{"compound": "La2Cu6Al11", "space_group": "R-3m, #166", "method": "DFT-r2SCAN", "volume per atom [Å³ per atom]": 16}
{"compound": "Na2Mn3S4", "space_group": "C222", "method": "DFT-r2SCAN", "volume per atom [Å³ per atom]": 24}
{"compound": "CaLuAlO4", "space_group": "Pc, #7", "method": "DFT-r2SCAN", "volume per atom [Å³ per atom]": 11}
{"compound": "Ge2H3I3", "space_group": "P1, #1", "method": "rev-vdW-DF2", "volume per atom [Å³ per atom]": 26}